DFT results

Crystal & Space group & Theory & Remark & E_form [eV per atom] \\
\hline
IrRbTe2 & P-3m1, no. 164 & MS2 & - & -0.6 \\
Al4In3P7 & R3m, no. 160 & SOGGA11 & - & -0.5 \\
Cr2TaN & Cmmm, no. 65 & MACE-MPA-0 (machine-learned potential) & - & -0.4 \\
Ga2Al3Se8 & C2/m & LDA & - & -0.7 \\
Au4TeSe5 & I4/m & TM & doubtful: it includes the strain energy of another functional's geometry & 0.1 \\
AuSrBa2 & P4/mmm, no. 123 & PET-MAD-S 1.6 (machine-learned potential) & - & -0.4 \\
Zr3Nb & Pmm2, no. 25 & LDA & doubtful: it includes the strain energy of another functional's geometry & 0.1 \\
Sr6SeTe5 & C2/m, no. 12 & AM05 & doubtful: it includes the strain energy of another functional's geometry & -1.7 \\
Mg2SeTe & R-3m, no. 166 & PBEsol & - & -1.0 \\
Al3P2As & I-4m2, no. 119 & r2SCAN+D4 & - & -0.7 \\
In2SbAlP3As & Pm, no. 6 & PET-MAD-S 1.6 (machine-learned potential) & - & -0.2 \\
InTi2Si & P4/mmm, no. 123 & HSE06 & doubtful: it includes the strain energy of another functional's geometry & -0.4 \\
Pt2Te2SeS & Pm, no. 6 & MS1 & - & -0.4 \\
CoMoF6 & R-3 & optB88-vdW & not the ground state; doubtful: it includes the strain energy of another functional's geometry & -2.3 \\
Al3GaN3Sb & Amm2, no. 38 & HSE06 & doubtful: it includes the strain energy of another functional's geometry & -0.4 \\
Pb2VI6 & C2/m, no. 12 & LDA & doubtful: it includes the strain energy of another functional's geometry & -0.8 \\